DFT results

monoclinic AlMnB in C2/m by DFT (r2SCAN) -> lattice parameter a 7.531 Å, b-axis lattice constant 2.928 Å, c-axis lattice parameter 5.600 Å
MgZr4Cu in P4/mmm by DFT (r2SCAN) -> lattice parameter a 3.166 Å, c-axis lattice parameter 12.74 Å
Sc4PtZn2Ga in R-3m, neutral Zn-on-Sc antisite (8-fold site), 32-atom cell by DFT-PBEsol -> electronic DOS in a window of about ±0.4 eV centered on the Fermi energy 0.602 states/eV per atom
cubic Bi2Ni3Se2 in I2_13, S on the Se site (S_Se), substituted fraction x = 1/8 by hybrid DFT (HSE06) -> electronic DOS in a window of about ±0.4 eV centered on the Fermi energy 0.224 states/eV per atom
tetragonal RhPdCaGe2 in I-4m2, neutral Pd vacancy (V_Pd), 25 atoms per supercell by DFT (r2SCAN) -> mean outward NN displacement Δr around the defect -0.335 Å, largest displacement of a host atom 0.338 Å
trigonal Al6Cu3Co in P3m1, Hg on the Al site (Hg_Al) (site 6 of 6), substituted fraction x = 1/18 by SevenNet-0 (machine-learned potential) -> energy of substitution 0.90 eV
La2PtPd, (11-20) film, about 8 Å thick ({110} on the underlying cubic axes) by DFT-PBEsol -> work function 3.35 eV
tetragonal In2CuPd3 in P4/mmm by DFT-PBEsol (remark: without LO-TO splitting) -> highest Γ-point phonon frequency 189 1/cm
orthorhombic TiZr2GeO8 in Imm2, neutral Li at an interstitial site (Li_i), 36 atoms per supercell by HLE17 -> computed largest Eg near the Fermi energy 2.572 eV, computed energy separation between the highest filled and lowest empty states 0.000 eV
hexagonal CrMoW2N4 in P-6m2, neutral N vacancy (V_N) (next to 3 Cr and 3 W), 32-atom supercell, referenced to the pure elements by DFT (r2SCAN) -> energy of formation 0.96 eV
rhombohedral Ga6La3Si5Ge in R3 by DFT (r2SCAN) -> E_form -0.42 eV per atom
rhombohedral B6C in R-3m by PBEsol+D3 (remark: doubtful: the average over energy may be far from the value at the Fermi level itself, and can even change the other way) -> electronic DOS in a window of about ±0.4 eV centered on the Fermi energy 0.159 states/eV per atom
tetragonal TiHf2Mg2 in I4/mmm, (110)-oriented surface, 4.2 Å slab by DFT (LDA) -> computed E_gap 0.00 eV
Be6SeS5 in P31m by rev-vdW-DF2 -> directionally averaged hole effective mass (harmonic mean) 0.795 m_e, Voigt–Reuss–Hill shear modulus 22.84 GPa, isotropic Young's modulus in the Voigt–Reuss–Hill (VRH) scheme 57.74 GPa, highest Γ-point phonon frequency of the simulation cell 615.4 1/cm, ΔH_mix relative to BeSe (P-3m1) and BeS (P-3m1) 3.336 meV per atom, Poisson's ratio (Hill) 0.264
monoclinic AuIr5 in P2/m by OFR2 -> mean atomic volume 14.6 Å³ per atom
orthorhombic Cu2LaSb2Se2O4 in Fmmm, Ag on the Cu site (Ag_Cu), substituted fraction x = 1/6 by rVV10 (remark: doubtful: it relaxed to a cell whose proportions differ from the given one's by over 8%) -> electronic DOS in a window of about ±0.4 eV centered on the Fermi energy 0.292 states/eV per atom
rhombohedral RhCsSe2 in R3m by DFT-PBEsol -> bulk modulus K 58 GPa
monoclinic Sn3S4Se2 in C2/m, free-standing 2D crystal, 2 monolayers by PBEsol+D3(BJ) -> EA 5.28 eV
Ba2MgPd4In3 in C222, Sr substituting for Ba, 1 in 6 by DFT (r2SCAN) -> lattice parameter a 6.720 Å, b-axis lattice constant 6.754 Å, c-axis lattice parameter 10.72 Å, average distance from the impurity site to the 18 nearest atoms 3.631 Å, atomic volume change ΔΩ/Ω0 -0.896 %
GaAlSb2 in I-42d by r2SCAN+D4 -> electron effective mass 0.16 m_e
tetragonal Al4Au3Sr2Sb in P-4m2, neutral H at an interstitial site (H_i), 30 atoms per supercell by hybrid DFT (HSE06) -> electronic DOS in a window of about ±0.4 eV centered on the Fermi energy 0.326 states/eV per atom
Sc2ZrGa2 in P4/mbm by DFT (r2SCAN) -> E_form -0.55 eV per atom
tetragonal GaAlSr2Ba4O2 in I4/mmm by SevenNet-l3i5 (machine-learned potential) -> mean atomic volume 31.8 Å³ per atom
trigonal Ga9TeSe5S3 in P31m, middle dopant pair by r2SCAN+D3(BJ) (remark: doubtful: the reference from which the result counts may be unsound) -> binding energy Eb of the defect pair (negative for attraction) -0.037 eV